compound & symmetry & case & theory & remark & result \\
\hline
La4ScTe5 & R-3m & - & r²SCAN+rVV10, with independent particles & - & thin-film extinction coefficient (k) at λ = 365 nm 0.75; film refractive index at 365 nm 2.75 \\
spinel MnCr2S4 & Fd-3m & - & DFT (r2SCAN) & - & ρ_calc 3.70 g cm⁻³; energy relative to competing phases -26 meV/atom; cohesive energy 4.25 eV/atom \\
KAlSb4 & Pnma & - & hybrid DFT (HSE06) & - & theoretical energy gap 0.7 eV \\
BiAlTeO6 & P312 & temperature: 900, carriers: electrons, doping: 19 & r²SCAN's bands with HSE06's correction to the gap (with spin-orbit coupling) & - & theoretical band-gap energy (incl. SOC) 3.30 eV \\
Sr₆Fe(CN₂)₂N₃ (011) surface & P2₁2₁2, orthorhombic & - & DFT (r2SCAN) & - & E_surf 0.8 J/m² \\
NdPa₂O₆ & P-3m1, trigonal & - & rev-vdW-DF2 & 4f moments left out; the magnetic order is undecided & magnetic moment 0.0 μB/atom \\
Er₃Au₃Sb₄ (332) surface & I-43d, cubic & - & r²SCAN+rVV10 & may be polar & E_surf 1.2 J/m² \\
Sc₄Bi₃Te & Cmmm, orthorhombic & - & the bands' velocities (r²SCAN, with PBEsol's spin-orbit correction) & - & ω_p (r2SCAN + SOC correction, if any) 3.22 eV \\